Simulation summary

[LAK with a full core hole on r²SCAN geometries] amorphous InGaZnO4 with a low mass density of 5.53 g cm⁻³, O atom (neighbours Ga at 1.89 Å (which has 5 O), In at 2.08 Å (6 O), In at 2.20 Å (6 O)), defect-free, quenched sample 1, 1 eV broadening, energy scale calibrated to ZnO's measured peak (remark: such values missed their lab check; a learned potential made the glass): oxygen K-edge absorption peak energy (5th of 5 peaks) = 544.0 eV